Computed values

crystal & symmetry & system & functional & result \\
\hline
monoclinic Ga$_{2}$AlP$_{3}$ & Cm, No. 8 & under 2 GPa & r2SCAN & maximum distance from P to its first-shell neighbors 2.359 angstrom; change in cell volume -2.122 % \\
orthorhombic SrCaZnP$_{2}$ & Cmc2$_{1}$, No. 36 & - & HSE06 & maximum distance from P to its first-shell neighbors 3.136 angstrom \\
orthorhombic In$_{4}$B$_{3}$P$_{7}$ & Imm2, No. 44 & under 12 GPa & r2SCAN & maximum distance from P to its first-shell neighbors 2.035 angstrom; change in cell volume -9.856 % \\
orthorhombic BaP$_{2}$O$_{4}$H$_{4}$ & Ccce, No. 68 & -0.5% [001] uniaxial strain & r2SCAN+D3(BJ) & maximum distance from P to its first-shell neighbors 1.512 angstrom \\
monoclinic Sr$_{6}$AsP$_{2}$At$_{3}$ & C2/m, No. 12 & +2% [100] uniaxial strain & r2SCAN & maximum distance from P to its first-shell neighbors 3.083 angstrom; mean transverse strain ε$_{trans}$ -0.486 % \\
orthorhombic Ga$_{2}$AlPAs$_{2}$ & Imm2, No. 44 & - & PBEsol & maximum distance from P to its first-shell neighbors 2.386 angstrom \\
monoclinic In$_{2}$AlP$_{3}$ & C2/m, No. 12 & (001)-plane biaxial strain: +0.75% & r2SCAN & maximum distance from P to its first-shell neighbors 2.800 angstrom; strain component in the direction normal to (001) -0.709 % \\
triclinic C$_{4}$H$_{8}$N$_{3}$O$_{4}$P & P1, No. 1 & under 1.5 GPa & HSE06+D3 & maximum distance from P to its first-shell neighbors 1.563 angstrom; change in cell volume -7.508 % \\
monoclinic InGa$_{6}$P$_{4}$Sb$_{3}$ & Cm, No. 8 & +1% [010] uniaxial strain & r2SCAN & maximum distance from P to its first-shell neighbors 2.566 angstrom; mean transverse strain ε$_{trans}$ -0.212 % \\
TiCaP2O8 & No. 12 & +2.4% (100) biaxial strain & r2SCAN & maximum distance from P to its first-shell neighbors 1.559 angstrom; strain component in the direction normal to (100) -1.391 % \\
B5Al3PSb7 & Pmm2 & -2.4% uniaxial strain along [100] & r2SCAN & maximum distance from P to its first-shell neighbors 2.022 angstrom; mean transverse strain ε$_{trans}$ 0.532 % \\
orthorhombic In$_{3}$BP$_{4}$ & Imm2, No. 44 & - & r2SCAN & maximum distance from P to its first-shell neighbors 2.592 angstrom \\
triclinic Ba$_{8}$Sn$_{3}$GeP$_{8}$ & P1, No. 1 & (001)-plane biaxial strain: -2.4% & r2SCAN & maximum distance from P to its first-shell neighbors 2.483 angstrom; strain component in the direction normal to (001) 1.750 % \\
monoclinic Na$_{6}$AsPS$_{8}$ & Pm, No. 6 & -2% [001] uniaxial strain & r2SCAN & maximum distance from P to its first-shell neighbors 2.045 angstrom; mean transverse strain ε$_{trans}$ 0.845 % \\
triclinic Ge$_{4}$RuP$_{4}$ & P1, No. 1 & - & HSE06 & maximum distance from P to its first-shell neighbors 2.393 angstrom \\
orthorhombic MoP$_{2}$ (molybdenum diphosphide) & Cmc2$_{1}$, No. 36 & -1.5% [100] uniaxial strain & r2SCAN & maximum distance from P to its first-shell neighbors 2.162 angstrom; mean transverse strain ε$_{trans}$ 0.321 % \\
monoclinic In$_{2}$Ga$_{3}$P$_{5}$ & Cm, No. 8 & -2.4% [010] uniaxial strain & HSE06 & maximum distance from P to its first-shell neighbors 2.542 angstrom; mean transverse strain ε$_{trans}$ 0.566 % \\
CaSiP2O8 & C2/c & -1.2% uniaxial strain along [001] & r2SCAN & maximum distance from P to its first-shell neighbors 1.554 angstrom; mean transverse strain ε$_{trans}$ 0.221 % \\
monoclinic Ga$_{4}$Al$_{2}$N$_{5}$P & Cm, No. 8 & under 4 GPa & r2SCAN & maximum distance from P to its first-shell neighbors 2.216 angstrom; change in cell volume -2.244 % \\
monoclinic In$_{2}$Ga$_{2}$P$_{3}$As & Pm, No. 6 & (001)-plane biaxial strain: -0.75% & r2SCAN & maximum distance from P to its first-shell neighbors 2.560 angstrom; strain component in the direction normal to (001) 0.401 % \\
orthorhombic MoAsP & Pca2$_{1}$, No. 29 & (001)-plane biaxial strain: +1% & r2SCAN & maximum distance from P to its first-shell neighbors 2.519 angstrom; strain component in the direction normal to (001) -0.654 % \\
Al3Ga4N4P3 & Imm2 & - & r2SCAN+rVV10 & maximum distance from P to its first-shell neighbors 2.284 angstrom \\
orthorhombic La$_{4}$Ni$_{4}$Ge$_{2}$AsP & Imm2, No. 44 & +2.4% [010] uniaxial strain & r2SCAN & maximum distance from P to its first-shell neighbors 2.314 angstrom; mean transverse strain ε$_{trans}$ -0.610 % \\
PF3 & Ama2 & - & HSE06+D3 & maximum distance from P to its first-shell neighbors 1.578 angstrom \\
orthorhombic CrRuP & Pnma, No. 62 & under 7.5 GPa & r2SCAN & maximum distance from P to its first-shell neighbors 2.638 angstrom; change in cell volume -3.639 % \\
monoclinic FePSe & P2$_{1}$/c, No. 14 & -1.5% [001] uniaxial strain & HSE06 & maximum distance from P to its first-shell neighbors 2.319 angstrom; mean transverse strain ε$_{trans}$ 0.222 % \\
monoclinic Sr$_{3}$Hg$_{2}$P$_{4}$ & C2/m, No. 12 & (010)-plane biaxial strain: +3% & r2SCAN & maximum distance from P to its first-shell neighbors 3.240 angstrom; strain component in the direction normal to (010) -1.697 % \\
orthorhombic TaP (tantalum phosphide) & Cmcm, No. 63 & (001)-plane biaxial strain: -2% & r2SCAN & maximum distance from P to its first-shell neighbors 2.737 angstrom; strain component in the direction normal to (001) 0.595 % \\
monoclinic Ga$_{2}$Al$_{6}$P$_{6}$BiSb & Cm, No. 8 & under 0.5 GPa & r2SCAN & maximum distance from P to its first-shell neighbors 2.416 angstrom; change in cell volume -0.649 % \\
orthorhombic Ca$_{5}$Ga$_{2}$P$_{4}$ & Cmce, No. 64 & under 4 GPa & r2SCAN & maximum distance from P to its first-shell neighbors 2.793 angstrom; change in cell volume -8.972 % \\
orthorhombic Mg$_{2}$PN$_{3}$ & Cmc2$_{1}$, No. 36 & -1.2% [010] uniaxial strain & HSE06 & maximum distance from P to its first-shell neighbors 1.687 angstrom; mean transverse strain ε$_{trans}$ 0.402 % \\
orthorhombic Zn$_{2}$PN$_{3}$ & Cmc2$_{1}$, No. 36 & - & HSE06 & maximum distance from P to its first-shell neighbors 1.713 angstrom \\